Calculated properties

[DFT (r2SCAN)] PdNi₃(001) surface (space group No. 139): surface energy = 2.19 J/m²